DFT results

A Si-for-In substitution (SiIn) (site 1 of 2) in CdIn2SnO6 (space group R3, No. 146) (1-in-6 replacement) was studied in r²SCAN, where its substitution energy equals -0.62 eV.
An Al-for-Fe substitution (AlFe) (site 3 of 3) in MnFe2Pt2Ni (space group P4/mmm, No. 123) (1-in-16 replacement) was studied in r²SCAN (remark: not the ground state), where its substitution energy equals -1.50 eV.
Within LDA, a Te-for-I substitution (TeI) in Ac3O4I (space group P4/mmm, No. 123) (1-in-4 replacement) (remark: doubtful: it includes the strain energy of another functional's geometry) is found to have a substitution energy of 2.43 eV.
Within PBEsol, a Ni-for-Pd substitution (NiPd) (site 3 of 4) in CaMg2Pd9 (space group P4/mmm, No. 123) (1-in-18 replacement) is found to have a substitution energy of 0.54 eV.
An Au-for-Rh substitution (AuRh) in SrRhZnIn (space group R3m, No. 160) (1-in-8 replacement) was studied in r²SCAN, where its substitution energy equals -0.27 eV.
A vanadium-for-Nb substitution in Cs2NaNbOF5 (space group I4mm, No. 107) (1-in-4 replacement) was studied in r²SCAN, where its substitution energy equals -2.13 eV.
Within PBEsol, Al substituting for Sn in cotunnite-type SnCl2 (space group Pnma) (1 in 8) (remark: doubtful: it includes the strain energy of another functional's geometry) is found to have a substitution energy of 0.12 eV.
Si substituting for Ga in TlSe-type InGaTe2 (space group I4/mcm) (1 in 8) was studied in r²SCAN, where its substitution energy equals 1.29 eV.
Within HSE06, an Ag-for-Rh substitution (AgRh) in Ca2RhPdSn4 (space group Amm2, No. 38) (1-in-4 replacement) is found to have a substitution energy of 1.60 eV.
Within PET-OMAD-S (machine-learned potential), a Hg-for-Ga substitution (HgGa) in Y2CuGa (space group P4/mmm, No. 123) (1-in-8 replacement) is found to have a substitution energy of 0.22 eV.
An In-for-Pd substitution (InPd) in Y4Pd2Ag (space group R-3m, No. 166) (1-in-8 replacement) was studied in r2SCAN+rVV10 (remark: doubtful: it includes the strain energy of another functional's geometry), where its substitution energy equals 0.45 eV.
K incorporated on the Rb sublattice (next to 2 Br and 4 Cl) in ordered RbCl0.75Br0.25 (space group No. 139) (sublattice concentration 1/16) was studied in r2SCAN+D4, where its substitution energy equals 0.02 eV.